First-principles data

We ran HSE on AgMgInSe3 in C2221 and found that its theoretical smallest valence-to-conduction band separation at the same k-point is 1.68 eV.

When monoclinic Sn5Te6 in C2/m is calculated with HSE, the net magnetization is 0.00 Bohr magnetons per atom.

When orthorhombic Zr3SiN in Cmcm is calculated with r²SCAN, the D_calc is 6.31 g/cm³, the formation energy with respect to competing phases is -25 meV atom⁻¹, the E_coh per atom is 6.61 eV atom⁻¹ and the total DOS at the Fermi energy is 0.43 per eV per atom.

We ran r²SCANh on tetragonal Mg4TeSe2S in P-4m2 and found that its theoretical electronic band gap is 3.08 eV.

When orthorhombic InAl2N3 in Cmc2_1 is calculated with r²SCAN, for one domain at 0 K, the magnitude of the longitudinal piezoelectric coefficient d_33 along c is 6.0 pC/N.

When CdInPS in R3m is calculated with AMSET without the carriers' screening of phonons (r²SCAN's bands fitted to HSE06's, with spin-orbit coupling), the fraction of electron scattering due to polar phonons in the pure crystal at 900 K is 95 %, the ratio of the maximum n-type power factor along the best axis to the worst-axis power factor at the same carrier concentration (AMSET, 900 K) is 1.2, the AMSET power factor at 900 K and optimal electron doping along the most favourable axis is 6.7 μW/(cm K²), the AMSET n-type conductivity at 900 K for n = 10¹⁹ cm⁻³ is 147 S/cm and the AMSET carrier mobility at an n-type doping level of 10¹⁹ cm⁻³ and T = 900 K is 92 cm²/(V s).

When kesterite-type copper zinc tin sulfide (temperature: 300, bands: hse06, carriers: electrons, doping: 19) is calculated with AMSET without the carriers' screening of phonons (r²SCAN's bands fitted to HSE06's, with spin-orbit coupling), the electron mobility at 300 K (AMSET) is 668 cm²/(V s), the AMSET electron mobility along the second-best axis at 300 K is 673 cm²/(V s), the fraction of electron scattering due to polar phonons in the pure crystal at 300 K is 93 %, the polar optical phonon scattering rate of electrons in the pure crystal at 300 K is 12.4 per ps, the AMSET carrier mobility at an n-type doping level of 10¹⁹ cm⁻³ and T = 300 K is 247 cm²/(V s) and the AMSET n-type conductivity at 300 K for n = 10¹⁹ cm⁻³ is 395 S/cm.

We ran r²SCAN, of the electrons alone, at long wavelengths on monoclinic Cu2Ga2Te3S in C2 and found that its birefringence δ is 0.064 and its refractive index (RI) is 3.284.